First-principles data

* RuF5(ads) → RuF4(ads) + F(ads) over I-precovered (4.1 per nm²) Ru/Si-terminated RuSi(110) of the CsCl type, 0.97 nm² surface supercell: optB88-vdW//rev-vdW-DF2 (remark: the same calculation in rev-vdW-DF2 missed its lab check on clean surfaces' barriers; the layer rearranges into a higher form than its reference, and a lower one may exist; no saddle, as the path falls straight to the products; the top lies below the separated reactants or products) barrier along the proposed path, relative to the gas-phase reactant -3.32 eV
* Al(C2H5)3* → Al(C2H5)2* + C2H5* on Ta-precovered, Al-terminated Al3Ta(110) (17.9 Ta/nm²), 1.4 nm² surface supercell: r²SCAN+rVV10//rev-vdW-DF2 (remark: the same calculation in rev-vdW-DF2 missed its lab check on clean surfaces' barriers; no saddle, as the path falls straight to the products) barrier along the proposed path, relative to the gas-phase reactant -4.17 eV
* reaction O2* → 2 O* on Ru(0001) precovered with 1.3 hfac per nm², 1.59 nm² cell, hfac: hexafluoroacetylacetonate: optB88-vdW//rev-vdW-DF2 (remark: the same calculation in rev-vdW-DF2 missed its lab check on clean surfaces' barriers; any barrier to entering the layer is left out; no saddle was found on the path) barrier along the proposed path, relative to the gas-phase reactant -2.27 eV
* the reaction MoCp2Cl2* → MoCp2Cl* + Cl* on Mo(110) precovered with 11.4 O per nm², 1.75 nm² cell: rev-vdW-DF2 (remark: this method missed its lab check on clean surfaces' barriers; the layer has a lower arrangement that the search missed; the barrier may be far too high, as the path may not begin at the reactant's lowest pose; the layer rearranges into a higher form than its reference, and a lower one may exist; any barrier to entering the layer is left out; no saddle was found on the path) barrier along the proposed path, relative to the gas-phase reactant -2.07 eV
* reaction H2* → 2 H* on Rh(111) precovered with 2.5 MeCp per nm², 1.57 nm² surface supercell: RPBE//rev-vdW-DF2 (remark: any barrier to entering the layer is left out; no saddle, as the path falls straight to the products) barrier along the proposed path, relative to the gas-phase reactant 0.36 eV
* surface step BH2OC(CH3)(CHC(CH3)(O))* → BHOC(CH3)(CHC(CH3)(O))* + H* on the Ir(100) surface: r²SCAN+rVV10//rev-vdW-DF2 (remark: the same calculation in rev-vdW-DF2 missed its lab check; no saddle was found on the path) barrier along the proposed path, relative to the gas-phase reactant -2.93 eV
* the reaction Co(CO)3(NO)* → Co(CO)3* + NO* on Al/Co-terminated CoAl(110) precovered with 17.6 Co per nm², 0.91 nm² cell: rev-vdW-DF2 (remark: this method missed its lab check on clean surfaces' barriers; no saddle was found on the path) barrier along the proposed path, relative to the gas-phase reactant -3.31 eV
* decomposition of SiBr3N(CH3)2* to SiBr2N(CH3)2* and Br* on the Sc/Si-terminated (010) surface of ScSi indexed with c < a < b: optB88-vdW//rev-vdW-DF2 (remark: the same calculation in rev-vdW-DF2 missed its lab check; it probably has a faster way to split; no saddle, as the path falls straight to the products; a reactant or product has no intact minimum; further bonds break past the saddle) barrier along the proposed path, relative to the gas-phase reactant -1.64 eV
* the reaction Al(CH3CH(CH2)CH3)2(hfac)* → Al(CH3CH(CH2)CH3)(hfac)* + CH3CH(CH2)CH3* on Al/Cu-terminated θ-CuAl2(101), hfac: hexafluoroacetylacetonate: r²SCAN+rVV10//rev-vdW-DF2 (remark: the same calculation in rev-vdW-DF2 missed its lab check; the barrier may be far too high, as the top wasn't joined to the reactant; no saddle, as the path falls straight to the products; further bonds break past the saddle) barrier along the proposed path, relative to the gas-phase reactant -1.81 eV
* Al(N(CH3)2)2(EtCp)* → Al(N(CH3)2)2* + EtCp* on the Al-terminated (100) surface of NiAl: optB88-vdW//rev-vdW-DF2 (remark: the same calculation in rev-vdW-DF2 missed its lab check; the barrier may be far too high, as the path may not begin at the reactant's lowest pose; an earlier saddle may be higher; no saddle was found on the path) barrier along the proposed path, relative to the gas-phase reactant -3.82 eV
* reaction SiH4* → SiH3* + H* on Si-terminated MnP-type RhSi(011) (axes b < a < c) precovered with 4.4 PF3 per nm², 1.58 nm² surface supercell: optB88-vdW//rev-vdW-DF2 (remark: the same calculation in rev-vdW-DF2 missed its lab check on clean surfaces' barriers; any barrier to entering the layer is left out; no saddle was found on the path) barrier along the proposed path, relative to the gas-phase reactant -0.26 eV